Computed values

crystal & space group & method & result \\
\hline
Hf2TiSe6 & No. 12 & r2SCAN+D3(BJ) & average nearest-neighbor distance around Se (CN = 3) 2.629 Å \\
PbZn3TeSe3 & No. 6 & HSE06 & average nearest-neighbor distance around Se (CN = 3) 2.540 Å \\
Pt3S2SeOTe2 & Cm & PBEsol & average nearest-neighbor distance around Se (CN = 3) 2.543 Å; average nearest-neighbor distance around O (CN = 3) 2.240 Å \\
TiTe2Se & No. 11 & r2SCAN+D3(BJ) & average nearest-neighbor distance around Se (CN = 3) 2.612 Å; average nearest-neighbor distance around Te (CN = 3) 2.832 Å \\